DFT results

When a Bi dopant on a Se site in CdHg$_{3}$Se$_{4}$ (No. 121) (1 in 16) is calculated with DFT (r2SCAN), the substitutional energy is 1.70 eV. We ran DFT (r2SCAN) on a Cd dopant on an Au site (site 2 of 5) in TiAu$_{9}$ (No. 12) (1 in 27) and found that its substitutional energy is -0.50 eV. We ran BEEF-vdW on a Na dopant on a Nb site in B1 NbC (1 in 16) and found that its substitutional energy is 4.00 eV. When Sb substituting for S in IrSF (R3m) (1 in 16) is calculated with DFT (LDA) (remark: doubtful: it includes the strain energy of another functional's geometry), the substitutional energy is 1.50 eV. When a Te dopant on a Se site in rock-salt ScSe (1 in 16) is calculated with hybrid DFT (HSE06) (remark: doubtful: it includes the strain energy of another functional's geometry), the substitutional energy is 1.15 eV. When a Si dopant on a Ge site (site 2 of 2) in HfGe$_{3}$O$_{8}$ (No. 10) (1 in 12) is calculated with PET-OMat-S (machine-learned potential), the substitutional energy is -2.52 eV. We ran DFT (LDA) on an As dopant on a S site (next to 3 Sn) in ZrSn$_{3}$S$_{4}$Se$_{4}$ (No. 12) (1 in 8) (remark: doubtful: it includes the strain energy of another functional's geometry) and found that its substitutional energy is 1.50 eV. When a Si dopant on a C site (site 3 of 3) in Ti$_{5}$RuAlC$_{3}$ (No. 160) (1 in 12) is calculated with optPBE-vdW (remark: doubtful: it includes the strain energy of another functional's geometry), the substitutional energy is 3.56 eV. When a Se dopant on an As site in B$_{3}$As$_{2}$Sb (No. 119) (1 in 10) is calculated with hybrid DFT (HSE06) (remark: doubtful: it includes the strain energy of another functional's geometry), the substitutional energy is 2.17 eV. When a Ga dopant on a Si site in full-Heusler MnCo$_{2}$Si (1 in 8) is calculated with DFT (r2SCAN), the substitutional energy is 0.93 eV. We ran DFT (PBEsol) on an In dopant on a Ga site (12-fold site) in Ca$_{3}$Zn$_{2}$Ga$_{9}$ (No. 12) (1 in 18) and found that its substitutional energy is 0.07 eV. We ran DFT (LDA) on an O dopant on a B site (site 1 of 5) in MgB$_{7}$ (No. 12) (1 in 56) (remark: doubtful: it includes the strain energy of another functional's geometry) and found that its substitutional energy is 0.67 eV. We ran hybrid DFT (HSE06) on a Ge dopant on a Sb site in Y$_{2}$Pd$_{6}$Sb$_{3}$ (No. 157) (1 in 9) (remark: doubtful: it includes the strain energy of another functional's geometry) and found that its substitutional energy is -0.22 eV. We ran optPBE-vdW on a Ga dopant on an Al site in Ti$_{7}$Al (No. 225) (1 in 4) (remark: doubtful: it includes the strain energy of another functional's geometry) and found that its substitutional energy is -0.11 eV. We ran DFT (PBEsol) on an Al dopant on a Fe site (site 2 of 4) in Fe$_{13}$Ge$_{3}$ (No. 221) (1 in 26) and found that its substitutional energy is -1.11 eV. We ran r2SCAN+D3(BJ) on Sn substituting for Sb (site 2 of 4) in Sb4SeTe5 (R3m) (1 in 16) and found that its substitutional energy is -0.33 eV. We ran N12 on a Br dopant on a Cl site (2-fold site) in H$_{4}$CdCN$_{2}$OCl$_{2}$ (No. 2) (1 in 8) (remark: doubtful: it includes the strain energy of another functional's geometry) and found that its substitutional energy is 0.37 eV. When a W dopant on a Mn site in a sheet of MgMn$_{2}$O$_{8}$ (1 in 6) is calculated with DFT (PBEsol), the substitutional energy is -1.47 eV. We ran PET-OMat-S (machine-learned potential) on an Ir dopant on a Cu site in anti-ReO3 Cu$_{3}$N (1 in 24) and found that its substitutional energy is 1.60 eV. When a S dopant on an I site (1-fold site) in TeI$_{4}$ (No. 2) (1 in 24) is calculated with PET-OMat-S+D3(BJ) (machine-learned potential), the substitutional energy is 1.29 eV. We ran SG4 on a Sn dopant on a Ge site (9-fold site) in BaPd$_{6}$Ge$_{4}$ (No. 187) (1 in 12) (remark: doubtful: it includes the strain energy of another functional's geometry) and found that its substitutional energy is 0.13 eV. We ran OFR2 on a Mo dopant on a Zr site in rock-salt ZrC (1 in 16) (remark: doubtful: it includes the strain energy of another functional's geometry) and found that its substitutional energy is 2.07 eV. When a Fe dopant on a Ga site (site 1 of 2) in In$_{2}$GaAs$_{3}$ (No. 146) (1 in 4) is calculated with SevenNet-l3i5 (machine-learned potential), the substitutional energy is 1.44 eV. When an Al dopant on a Zn site in CdZnTe$_{2}$ (No. 160) (1 in 7) is calculated with OFR2 (remark: doubtful: it includes the strain energy of another functional's geometry), the substitutional energy is 0.91 eV.